reaction of aqueous NH3 with Si(SiH3)3-H (a cluster model of silicon) that breaks the Si-H bond, with 3 extra water molecules treated explicitly, 1 mol L⁻¹ etchant, direct pathway involving no adduct by ωB97M-V/SMD//B3LYP-D4 (remark: this method missed its lab check) => Gibbs free energy of the reactant complex relative to the separated reactants at 25 °C 32.2 kJ mol⁻¹, Gibbs free energy change from the isolated reactants to the first transition state, where the silicon–nitrogen bond forms and the silicon–hydrogen bond breaks, at 25 °C 161.5 kJ mol⁻¹, Gibbs free energy of the intermediate (bond cleaved, new group on the central atom) relative to the separated reactants at 25 °C 159.3 kJ mol⁻¹, G(product complex) − G(separated reactants) at 25 °C 25.2 kJ mol⁻¹
reaction of H3O⁺(aq) with the SiO2 model cluster Si(OH)2F-OSiH3 that hydrolyzes the Si–O bond, no further explicit waters, etchant at 1 mol/L, associative path by LC-ωPBE-D3(BJ)/SMD//B3LYP-D4 (remark: this method missed its lab check; with so few waters the separated reactants lie too high, so the etchant seems too reactive) => Gibbs free energy of the reactant complex relative to the separated reactants at 25 °C 4.5 kJ mol⁻¹, free energy of TS1 (Si–O formation with H transfer) relative to the isolated reactants at 25 °C 84.7 kJ mol⁻¹, G(adduct intermediate) − G(separated reactants) at 25 °C 53.8 kJ mol⁻¹, G_rel(TS2) at 25 °C (Si–O bond rupture, isolated reactants = 0) 84.3 kJ mol⁻¹, G(product complex) − G(separated reactants) at 25 °C 40.2 kJ mol⁻¹
reaction of water with Si(SiH3)3-F (a cluster model for silicon previously etched with a halogen) that breaks the Si-F bond in aqueous solution, associative pathway in pure water, 6 extra explicit H2O by ωB97M-V/C-PCM//B3LYP-D4 (remark: this method missed its lab check) => Gibbs free energy of the reactant complex relative to the separated reactants at 25 °C 21.1 kJ mol⁻¹, G(adduct intermediate) − G(separated reactants) at 25 °C 28.9 kJ mol⁻¹, ΔG‡ of the second TS (Si–F scission with H transfer, 25 °C) measured from the separated reactants 70.6 kJ mol⁻¹, G(product complex) − G(separated reactants) at 25 °C 31.3 kJ mol⁻¹
Ge-Si bond oxidation in an aqueous medium with H2O2 as the oxidizing agent (SiGe represented by a GeH(SiH3)2-SiH3 cluster), 3 additional explicit water molecules, 1 M etchant, single-step oxidation by ωB97M-V/SMD//B3LYP-D4 (remark: this method missed its lab check) => Gibbs free energy of the reactant complex relative to the separated reactants at 25 °C 29.0 kJ mol⁻¹, Gibbs energy of the transition state relative to the separated reactants (Ge-O forms, Si-O forms, Ge-Si breaks, O-O breaks and 4 H transfers, 25 °C) 129.8 kJ/mol, G(product complex) − G(separated reactants) at 25 °C -389.7 kJ mol⁻¹
the aqueous cleavage of the Si-C bond of Si(OSiH3)2(OH)-CH3 (a cluster model of a low-k organosilicate) by HF, 3 further explicit waters, etchant at 1 mol/L, associative path by ωB97M-V/SMD//B3LYP-D4 (remark: this method missed its lab check) => Gibbs free energy of the reactant complex relative to the separated reactants at 25 °C 27.0 kJ mol⁻¹, relative Gibbs free energy of TS1 (Si-F bond forming and 2 H transfers, 25 °C, separated reactants set to zero) 69.5 kJ mol⁻¹, G(adduct intermediate) − G(separated reactants) at 25 °C 61.7 kJ mol⁻¹, Gibbs free energy of TS2 (Si–C bond cleavage with H transfer) relative to the separated reactants at 25 °C 171.7 kJ mol⁻¹, G(product complex) − G(separated reactants) at 25 °C -82.7 kJ mol⁻¹
bond-cleaving attack of water, assisted by H3PO4, on the Si–N bond of the SiON cluster model Si(OSiH3)(NH2)2-NHSiH3 in the aqueous phase, 3 added explicit waters, c(etchant) = 1 mol/L, along the associative path by ωB97M-V/C-PCM//B3LYP-D4 (remark: this method missed its lab check) => Gibbs free energy of the reactant complex relative to the separated reactants at 25 °C 9.7 kJ mol⁻¹, G_rel of the 1st intermediate (adduct, T = 25 °C, referenced to separated reactants) -14.9 kJ mol⁻¹, G_rel of the 2nd TS (2 H transfers, T = 25 °C, zero at isolated reactants) 10.9 kJ mol⁻¹, relative Gibbs energy of the adduct INT2 (25 °C, separated reactants as zero) -38.0 kJ mol⁻¹, relative Gibbs energy of the third transition state (Si-O bond formation, 25 °C, separated reactants = 0) 6.1 kJ mol⁻¹, Gibbs energy of the third reaction intermediate (adduct) minus the summed Gibbs energies of the individual reactants at 25 °C -29.6 kJ mol⁻¹
aqueous-phase H2O2 oxidation of the Si(OH)2F-SiH3 cluster model of Si at its Si-Si bond, 1 M etchant, +3 explicit H2O, multi-step oxidation by DLPNO-CCSD(T)/CBS//B3LYP-D4 plus ωB97M-V/SMD solvation (remark: this method missed its lab check) => Gibbs free energy of the reactant complex relative to the separated reactants at 25 °C 21.0 kJ mol⁻¹, G(adduct intermediate) − G(separated reactants) at 25 °C 63.2 kJ mol⁻¹, second transition-state free energy at 25 °C for silicon–oxygen bond formation with hydrogen transfer and cleavage of the Si–Si and O–O bonds, referenced to infinitely separated reactants 82.8 kJ mol⁻¹, G(product complex) − G(separated reactants) at 25 °C -541.9 kJ mol⁻¹
aqueous cleavage of the In-O bond of In(OH)2(H2O)-OGa(OH)2(H2O) (a cluster model of an oxide of In, Ga, Zn or Sn, such as IGZO or ITO) by HCl, 3 extra explicit H2O, [preassociated etchant] = 1 M, via initial coordination of the entering group to the metal by r²SCAN-D4/SMD//B3LYP-D4 (remark: this method missed its lab check; includes the metal's uptake of water; the metal may hold too few waters; forms with a further bridge, which can be much lower, were left out) => Gibbs free energy of the reactant complex relative to the separated reactants at 25 °C -95.4 kJ mol⁻¹, Gibbs free energy of the first transition state (In-Cl bond formation) relative to the separated reactants at 25 °C -57.1 kJ mol⁻¹, intermediate free energy referenced to the free reactants (bond not yet broken, entering group other than water bonded to the metal, 25 °C) -112.4 kJ mol⁻¹, G_rel(TS2) at 25 °C (In–O bond rupture, isolated reactants = 0) -79.9 kJ mol⁻¹, G(product complex) − G(separated reactants) at 25 °C -86.2 kJ mol⁻¹
the aqueous cleavage of the B-F bond of [B(OH)3-F]⁻ by water (helped by HF), 3 further explicit waters, etchant at 1 mol/L, dissociative path by ωB97M-V/SMD//B3LYP-D4 (remark: this method missed its lab check) => Gibbs free energy of the reactant complex relative to the separated reactants at 25 °C 7.1 kJ mol⁻¹, Gibbs energy of the first transition state relative to the separated reactants (B-F breaks and H transfer, 25 °C) 34.8 kJ/mol, Gibbs energy of the first intermediate relative to the separated reactants (with the bond broken and nothing in its place, 25 °C) -2.3 kJ/mol, G_rel of the 2nd TS (2 H transfers, T = 25 °C, zero at isolated reactants) 31.3 kJ mol⁻¹, G_IM2 − ΣG(isolated reactants) at 25 °C (bond-cleaved intermediate with the vacated site unoccupied) -3.9 kJ mol⁻¹, relative Gibbs energy of the third transition state (B-O bond formation, 25 °C, separated reactants = 0) 30.2 kJ mol⁻¹
aqueous cleavage of the Si-O bond of Si(OSi(OH)3)(OH)2-OSi(OH)3 (a cluster model of SiO2) by HF with H3O⁺, extra explicit H2O: 3, etchant: 1 mol/L, preassociated, mechanism: associative by LC-ωPBE-D3(BJ)/SMD//B3LYP-D4 (remark: this method missed its lab check) => Gibbs free energy of the reactant complex relative to the separated reactants at 25 °C 16.8 kJ mol⁻¹, free energy of TS1 (Si–F formation with H transfer) relative to the isolated reactants at 25 °C 58.7 kJ mol⁻¹, G_rel of the 1st intermediate (adduct, T = 25 °C, referenced to separated reactants) 28.1 kJ mol⁻¹, relative Gibbs energy of the adduct INT2 (25 °C, separated reactants as zero) 48.0 kJ mol⁻¹, Gibbs energy of the third reaction intermediate (adduct) minus the summed Gibbs energies of the individual reactants at 25 °C 41.9 kJ mol⁻¹, relative Gibbs energy of TS4 (Si-O bond breaking, 25 °C, separated reactants set to zero) 44.9 kJ mol⁻¹
the aqueous cleavage of the In-Sb bond of In(OH)2(H2O)-SbH2 (a cluster model of InSb) by HCl, 3 further explicit waters, etchant at 1 mol/L, its parts already together, a path on which the metal first binds the new group by ωB97M-V/C-PCM//B3LYP-D4 (remark: this method missed its lab check; includes the metal's uptake of water; the metal may hold too few waters) => Gibbs free energy of the reactant complex relative to the separated reactants at 25 °C -57.6 kJ mol⁻¹, Gibbs free energy of the first transition state (In-Cl bond formation) relative to the separated reactants at 25 °C -58.0 kJ mol⁻¹, relative Gibbs energy of intermediate 1 (bond intact, new group other than H2O on the metal center, 25 °C, separated reactants = 0) -94.9 kJ mol⁻¹, G_rel of the 2nd TS (3 H transfers, T = 25 °C, zero at isolated reactants) 57.8 kJ mol⁻¹, Gibbs free energy change at 25 °C from the separated reactants to the second intermediate, with the bond intact and a new non-water ligand on the metal center -2.8 kJ mol⁻¹, G(product complex) − G(separated reactants) at 25 °C -16.4 kJ mol⁻¹
the aqueous cleavage of the W-O bond of WO2(OH)-OWO2OH (a cluster model of WO3) by water, 3 further explicit waters, in pure water, hydrolysis by LC-ωPBE-D3(BJ)/SMD//B3LYP-D4 (remark: this method missed its lab check; includes the metal's uptake of water; the metal may hold too few waters; forms with a further bridge, which can be much lower, were left out) => Gibbs free energy of the reactant complex relative to the separated reactants at 25 °C -38.7 kJ mol⁻¹, free energy change from the separate reactants to the W-O bond-breaking transition state at 25 °C 11.5 kJ mol⁻¹, G(product complex) − G(separated reactants) at 25 °C 0.3 kJ mol⁻¹
the aqueous oxidation of the Ge-H bond of Ge(OH)3-H by HO2⁻, 3 further explicit waters, etchant at 1 mol/L, multistep oxidation by ωB97M-V/SMD//B3LYP-D4 (remark: this method missed its lab check) => Gibbs free energy of the reactant complex relative to the separated reactants at 25 °C -1.0 kJ mol⁻¹, Gibbs free energy of the first transition state (Ge-O bond formation) relative to the separated reactants at 25 °C 19.9 kJ mol⁻¹, G(adduct intermediate) − G(separated reactants) at 25 °C -1.3 kJ mol⁻¹, G(product complex) − G(separated reactants) at 25 °C -373.5 kJ mol⁻¹
the aqueous cleavage of the In-O bond of In(OH)2(H2O)-OZn(OH)(H2O)2 (a cluster model of an oxide of In, Ga, Zn or Sn, such as IGZO or ITO) by acid hydrolysis with H3O⁺, 3 further explicit waters, etchant at 1 mol/L, hydrolysis by PBE0-D3(BJ)/SMD//B3LYP-D4 (remark: this method missed its lab check; includes the metal's uptake of water; the metal may hold too few waters; forms with a further bridge, which can be much lower, were left out) => Gibbs free energy of the reactant complex relative to the separated reactants at 25 °C -46.9 kJ mol⁻¹, free energy change from the separate reactants to the In-O bond-breaking transition state at 25 °C -3.8 kJ mol⁻¹, G(product complex) − G(separated reactants) at 25 °C -30.5 kJ mol⁻¹
Ge-Si bond oxidation in an aqueous medium with H2O2 as the oxidizing agent (SiGe represented by a GeH(GeH3)(SiH3)-SiH3 cluster), 1 M etchant, +3 explicit H2O, multi-step oxidation by PBE0-D3(BJ)/SMD//B3LYP-D4 (remark: this method missed its lab check) => Gibbs free energy of the reactant complex relative to the separated reactants at 25 °C 28.3 kJ mol⁻¹, G_INT − ΣG(isolated reactants) at 25 °C for the bond-broken intermediate with the vacated site unoccupied 96.6 kJ mol⁻¹, Gibbs energy of the second transition state relative to the separated reactants (Ge-O forms and O-O breaks, 25 °C) 124.6 kJ/mol, G(product complex) − G(separated reactants) at 25 °C -371.0 kJ mol⁻¹
Si nitride Si-N bond cleavage by OH⁻ (Si(NHSiH3)2F-NHSiH3 cluster, aqueous phase), 3 added explicit waters, c(etchant) = 1 mol/L, along the associative path by DLPNO-CCSD(T)/CBS//B3LYP-D4 plus ωB97M-V/SMD solvation (remark: this method missed its lab check) => Gibbs free energy of the reactant complex relative to the separated reactants at 25 °C 35.1 kJ mol⁻¹, free energy of TS1 (Si–O formation with H transfer) relative to the isolated reactants at 25 °C 58.0 kJ mol⁻¹, G_rel of the 1st intermediate (adduct, T = 25 °C, referenced to separated reactants) -14.3 kJ mol⁻¹, relative Gibbs energy of the adduct INT2 (25 °C, separated reactants as zero) 26.3 kJ mol⁻¹, G_rel of the 3rd TS (Si–N bond scission with H transfer, T = 25 °C, zero at isolated reactants) 27.6 kJ mol⁻¹, G(product complex) − G(separated reactants) at 25 °C -33.6 kJ mol⁻¹